First-principles data

YTeH [No. 187] ([0001] axis strained uniaxially by -1.2%) was studied in DFT-r2SCAN, where its E_strained − E_unstrained equals 1.259 meV/atom and its uniaxial normal stress (compression negative) equals -1.647 GPa.